First-principles data

[DFT-PBEsol] Ti3NbAl2 (#123): density of states within about 0.2 eV of the Fermi level = 0.823 states/eV per atom
[DFT-PBEsol] Mn2FeAs (F-43m), +0.5% uniaxial strain along [111]: density of states within about 0.2 eV of the Fermi level = 0.779 states/eV per atom, mean Fermi velocity = 1.670 10⁵ m/s, spin polarisation near the Fermi level = 96.82 %, largest spin moment on one atom = 2.630 μB, energy relative to the unstrained cell = 0.262 meV/atom, uniaxial stress, positive in tension = 1.567 GPa
[rev-vdW-DF2] 1T-HfTe2 (P-3m1), +1.2% shear strain between [11-20] and [0001]: density of states within about 0.2 eV of the Fermi level = 0.293 states/eV per atom, mean Fermi velocity = 4.580 10⁵ m/s, energy relative to the unstrained cell = 0.225 meV/atom, shear stress = 0.204 GPa
[OFR2] NiB4 (#166), biaxially strained by +1.6% in the (0001) plane, cell otherwise fixed: density of states within about 0.2 eV of the Fermi level = 0.180 states/eV per atom, energy relative to the unstrained cell = 5.569 meV/atom, mean in-plane stress, positive in tension = 7.682 GPa